Simulation summary

Compound, System, Functional, Remark, Position of the +2/+1 level above the valence-band top of orthorhombic HfO2 [eV], Position of the +1/0 level above the valence-band top of orthorhombic HfO2 [eV]
an O vacancy near the interface of orthorhombic HfO2(100) on amorphous SiO2, "5.7 Å into the amorphous SiO2 from interface 1, at a site bonded to 2 Si", DFT (r2SCAN), one site in one model; a metastable level in HSE06; includes a wider rearrangement of the stack; the same calculation in HSE06 missed its lab check, 2.17, 1.20